SiO<sub>2</sub>(101) (α-cristobalite, 4.9 single silanols/nm²), band of the skeletal bend at Si bonded to three Cl and O (mixed with the antisymmetric Si-Cl stretch of Cl bonded to Si; bend of OH bonded to Hf; one mode per cell) at the reacting site after the step Hf-O-H* + SiCl4 → Hf-O-SiCl3* + HCl (earlier: HfCl4 binds at O-H and loses Cl as HCl, then H2O replaces the grafted group's Cl with OH, releasing HCl (three times)), A<sub>cell</sub> = 1.6 nm² / rev-vdW-DF2 (remark: not checked against measurements; the product may have lower forms) / infrared intensity (per cell, field normal to the surface) 72 km/mol
otherwise H-covered Si(001)-2×1, band of the antisymmetric Ge-H stretch of GeH3 bonded to Ge (4 modes per cell) at the reacting site after the step Ge2H6(g) → GeH3* + GeH3* (at the two atoms of one dimer (bare Ge and bare Ge)), 2.4 nm² cell / DFT (PBEsol) (remark: not checked against measurements; the product may have lower forms; rough, from few k-points) / infrared intensity (per cell, summed over both in-plane directions) 520 km/mol
β-Si<sub>3</sub>N<sub>4</sub>(0001) with 6.0 NH<sub>2</sub>/nm² and 6.0 NH/nm², band of the rock of NH2 bonded to Si (one mode per cell) at the reacting site after the step N-H* + SiH3(NiPr2) → N-SiH3* + HNiPr2, A<sub>cell</sub> = 1.5 nm² / r²SCAN+rVV10 (remark: not checked against measurements; the product may have lower forms; less sure, as it couples to atoms that were held) / infrared intensity (per cell, field normal to the surface) 0.0 km/mol
hydroxyl-terminated α-Al<sub>2</sub>O<sub>3</sub>(0001) (15.3 μ-OH/nm²), band of the antisymmetric C-H stretch of CH3 bonded to N (the higher in wavenumber of 2 such; 2 modes per cell) at the reacting site after the step O-H* + SiMe2(NMe2)2 → O-SiMe2(NMe2)* + HNMe2, A<sub>cell</sub> = 1.4 nm² / DFT (PBEsol) (remark: not checked against measurements; the product may have lower forms) / infrared intensity (per cell, field normal to the surface) 0.3 km/mol